Within r²SCAN+rVV10+SOC, a neutral tellurium monovacancy (site 4 of 7) in rhombohedral cadmium zinc telluride (CdZn6Te7) (space group No. 160) (supercell size: 42 atoms, reference: pure elements) (remark: doubtful: it includes the strain energy of another functional's geometry) is found to have a ΔE_f of 3.50 eV.